Simulation summary

DFT-LDA predicts that Y₇LuC₃N (R3m, #160) (at 4.5 GPa) has an electronic density of states near the Fermi level (within about 0.4 eV) of 0.810 states/eV per atom.
GGA-PBEsol predicts that FeCo₄Pt₆Cu intermetallic (Pmm2, #25) has an electronic density of states near the Fermi level (within about 0.4 eV) of 1.057 states/eV per atom, a DOS spin polarization near EF of -49.62 % and a maximum local spin moment of 2.941 μB.
optB88-vdW predicts that Ba₄Cu₂Au intermetallic (P1̄, #2) (chemically ordered, P1̄) has an electronic density of states near the Fermi level (within about 0.4 eV) of 0.702 states/eV per atom.
r²SCAN gives Fe7Co5PtNi (P4mm) an electronic density of states near the Fermi level (within about 0.4 eV) of 0.599 states/eV per atom, a DOS spin polarization near EF of -58.12 % and a maximum local spin moment of 3.109 μB.
DFT-LDA gives AlB2-type YB2 (P6/mmm) an electronic density of states near the Fermi level (within about 0.4 eV) of 0.357 states/eV per atom.
optB88-vdW predicts that TaPt₄SSe₉ (P3m1, #156) has an electronic density of states near the Fermi level (within about 0.4 eV) of 0.241 states/eV per atom.
rev-vdW-DF2 gives In₂B₄PSb₅ (P3m1, #156) (biaxially strained by +1.5% in the (0001) plane) an electronic density of states near the Fermi level (within about 0.4 eV) of 0.350 states/eV per atom and an average in-plane stress (tensile positive) of 2.322 GPa.
AM05 predicts that Fe₂CoNiGe₈ (iron cobalt nickel germanide) (Immm, #71) (biaxially strained by -0.8% in the (010) plane) has an electronic density of states near the Fermi level (within about 0.4 eV) of 0.416 states/eV per atom, a DOS spin polarization near EF of 14.20 % and a maximum local spin moment of 0.537 μB.
GGA-PBEsol predicts that BaCa3Rh6Cu2 (R3m) (-3.6% uniaxial strain along [0001]) has an electronic density of states near the Fermi level (within about 0.4 eV) of 0.904 states/eV per atom, an E(ε) − E(0) of 10.21 meV per atom and a stress along the uniaxial loading direction (positive for tension) of -5.331 GPa.
r²SCAN predicts that NbNi₂Al₈ intermetallic (Immm, #71) (biaxially strained by +1.5% in the (100) plane) (remark: doubtful: the average over energy may be far from the value at the Fermi level itself, and can even change the other way) has an electronic density of states near the Fermi level (within about 0.4 eV) of 0.294 states/eV per atom.
GGA-PBEsol predicts that Au₆GeSO₈ (I4₁/amd, #141) (same cell size and shape as Ag₆GeSO₈) has an electronic density of states near the Fermi level (within about 0.4 eV) of 0.335 states/eV per atom.
rMS-RPBEl gives Pd₄Cu₃Ga intermetallic (Fmmm, #69) an electronic density of states near the Fermi level (within about 0.4 eV) of 0.257 states/eV per atom.
mBEEF gives Np₂Te₅ (neptunium telluride) (P4₂/nmc, #137) (uniaxial [110] strain of +1.5%) (remark: doubtful: the cells may be in different spin or electronic states, so their differences needn't come from the stated change) an electronic density of states near the Fermi level (within about 0.4 eV) of 1.091 states/eV per atom and a DOS spin polarization near EF of 82.07 %.
BEEF-vdW predicts that IrAsO₄ (C2/c, #15) has an electronic density of states near the Fermi level (within about 0.4 eV) of 0.448 states/eV per atom.
r²SCAN predicts that Pd₃In₇ intermetallic (Im3̄m, #229) (uniaxially strained by +2.4% along [001], zero transverse strain) (remark: doubtful) has an electronic density of states near the Fermi level (within about 0.4 eV) of 0.279 states/eV per atom.
r²SCAN predicts that TaNbAsO₇F (Amm2, #38) (same cell size and shape as TaNbSbO₇F) has an electronic density of states near the Fermi level (within about 0.4 eV) of 0.192 states/eV per atom.
HSE gives USn₃ intermetallic (P4/mmm, #123) ((110)-plane biaxial strain: +4.5%, cell clamped out of plane) an electronic density of states near the Fermi level (within about 0.4 eV) of 0.451 states/eV per atom and a maximum local spin moment of 2.619 μB.
HSE gives Co₄IrNiAl₆ intermetallic (P4mm, #99) an electronic density of states near the Fermi level (within about 0.4 eV) of 0.278 states/eV per atom, a DOS spin polarization near EF of -2.71 % and a maximum local spin moment of 1.174 μB.
DFT-LDA gives Hf₂TiIrO₈ (hafnium titanium iridium oxide) (C2/m, #12) an electronic density of states near the Fermi level (within about 0.4 eV) of 0.395 states/eV per atom, a DOS spin polarization near EF of -18.34 % and a maximum local spin moment of 0.403 μB.
GGA-PBEsol gives Zn₇STe₆ (R3̄m, #166) an electronic density of states near the Fermi level (within about 0.4 eV) of 0.406 states/eV per atom.
GGA-PBEsol gives GdY₃Cu₂O₈ (gadolinium yttrium copper oxide) (Amm2, #38) (uniaxially strained by +2% along [010], zero transverse strain) an electronic density of states near the Fermi level (within about 0.4 eV) of 0.135 states/eV per atom, a DOS spin polarization near EF of 7.71 %, a maximum local spin moment of 6.844 μB, an E(ε) − E(0) of 5.627 meV per atom and a stress along the uniaxial loading direction (positive for tension) of 7.299 GPa.
GGA-PBEsol predicts that ZrCrP (zirconium chromium phosphide) (Pnma, #62) has an electronic density of states near the Fermi level (within about 0.4 eV) of 0.775 states/eV per atom, a Hill shear modulus of 107.3 GPa, a VRH-averaged elastic modulus E of 269.0 GPa, a maximum local spin moment of 1.246 μB, an isotropic Poisson ratio (VRH) of 0.253 and a longitudinal sound velocity vl (polycrystalline) of 6.974 km/s.
HSE gives TaNb₂Mo₂W₆ intermetallic (Cm, #8) ((100)-plane biaxial strain: -3%, cell clamped out of plane) an electronic density of states near the Fermi level (within about 0.4 eV) of 0.340 states/eV per atom, an E(ε) − E(0) of 64.87 meV per atom and an average in-plane stress (tensile positive) of -22.86 GPa.
GGA-PBEsol gives ordered NbPdGe₀.₅Si₀.₅ (Pmc2₁, #26) an electronic density of states near the Fermi level (within about 0.4 eV) of 0.580 states/eV per atom, a Hill shear modulus of 80.66 GPa, a VRH-averaged elastic modulus E of 213.9 GPa, an isotropic Poisson ratio (VRH) of 0.326, a longitudinal sound velocity vl (polycrystalline) of 5.859 km/s and a transverse elastic wave velocity in the polycrystal of 2.977 km/s.
HISS gives Fe₂InSi (iron indium silicide) (P4/mmm, #123) (spin-paired calculation) an electronic density of states near the Fermi level (within about 0.4 eV) of 0.247 states/eV per atom.
r²SCAN gives ordered Pt₂AgIn₀.₅Ga₀.₅ (P4/mmm, #123) (biaxially strained by +1% in the (001) plane) an electronic density of states near the Fermi level (within about 0.4 eV) of 0.271 states/eV per atom, an E(ε) − E(0) of 1.315 meV per atom and an average in-plane stress (tensile positive) of 1.570 GPa.
rev-vdW-DF2 predicts that Ni₂AuCuIn₈ intermetallic (P422, #89) has an electronic density of states near the Fermi level (within about 0.4 eV) of 0.428 states/eV per atom.
DFT-LDA gives FeRh₂Al intermetallic (P4/mmm, #123) (parallel magnetic moments) an electronic density of states near the Fermi level (within about 0.4 eV) of 0.673 states/eV per atom, a DOS spin polarization near EF of -64.27 % and a maximum local spin moment of 3.104 μB.
GGA-PBEsol gives Sc7BiO4Se8 (I4mm) (remark: doubtful: the average over energy may be far from the value at the Fermi level itself, and can even change the other way) an electronic density of states near the Fermi level (within about 0.4 eV) of 0.211 states/eV per atom.
optPBE-vdW predicts that Ba₃FeSn₂O₉ (barium iron tin oxide) (P3̄m1, #164) (uniaxial [112̄0] strain of -0.8%) has an electronic density of states near the Fermi level (within about 0.4 eV) of 0.147 states/eV per atom, a DOS spin polarization near EF of 29.30 %, a maximum local spin moment of 3.192 μB, an E(ε) − E(0) of 0.520 meV per atom and a stress along the uniaxial loading direction (positive for tension) of -1.246 GPa.
GGA-PBEsol gives Y6Ag4AlGa (C2/m) (+2.4% biaxial strain in the (010) plane, other dimensions held) an electronic density of states near the Fermi level (within about 0.4 eV) of 0.861 states/eV per atom, an E(ε) − E(0) of 13.09 meV per atom and an average in-plane stress (tensile positive) of 3.542 GPa.
HSE gives Hf4Zn2Sn5 (P2/m) an electronic density of states near the Fermi level (within about 0.4 eV) of 0.459 states/eV per atom.